With r2SCAN+rVV10, we obtain for a free-standing (112) film of 8 cation layers cut from tetragonal (P42/nmc) Hf0.5Zr0.5O2 (indexed on a 3.6 × 3.6 × 5.2 Å cell, Hf and Zr in alternate planes, at -1.5% biaxial strain, bare) (remark: not checked against measurements) a magnitude of the vacuum-level step across the film of 0.01 eV.
Calculations on an M-phase (P21/c) ZrO₂ (1̄11) film with 3 layers of metal ions and vacuum on both sides (adsorbate density 4 H₂O/44 Å² on each face) with LDA on r2SCAN+rVV10 geometries (remark: not checked against measurements; some molecules are loosely bound and turn easily; sensitive to the arrangement of H) yield a magnitude of the vacuum-level step across the film of 0.04 eV.
Calculations on a free-standing (100) film of 6 cation layers cut from cubic (fluorite, Fm-3m) CeO2 (with 1 × (O replaced by NH) on each face per 29 Å² cell) with HSE06 on r2SCAN+rVV10 geometries (remark: not checked against measurements; sensitive to the arrangement of H) yield a magnitude of the vacuum-level step across the film of 0.00 eV and a change in ionization potential relative to the bare film (from the bulk VBM, averaged over both surfaces) of -0.66 eV.
With PBEsol on r2SCAN+rVV10 geometries, we obtain for a freestanding (101)-oriented rutile GeO₂ (P42/mnm) film 6 cation layers thick (5 adsorbed HF per face in a 2×1 cell (46 Å²)) (remark: not checked against measurements; some molecules are loosely bound and turn easily; sensitive to the arrangement of H) a magnitude of the vacuum-level step across the film of 0.52 eV.